ordered Sn0.5Ge0.5O2 (Cmmm); r2SCAN; elastic Debye temperature: 638.8 K
InYTe2 (P4/mmm); SevenNet-0 (machine-learned potential); elastic Debye temperature: 164.4 K
SnSi5 (R32); PBEsol; elastic Debye temperature: 465.2 K
MgNbCo2 (Fm-3m); r2SCAN; elastic Debye temperature: 483.7 K
AgH2OCl (Pmma); LDA; elastic Debye temperature: 190.4 K
B5N4P (Imm2); PET-MAD-S 1.6 (machine-learned potential); elastic Debye temperature: 1574 K
Sc2RuNi (P4/mmm); PBEsol; elastic Debye temperature: 415.5 K
Ta5W2 (C2/m); r2SCAN; elastic Debye temperature: 280.7 K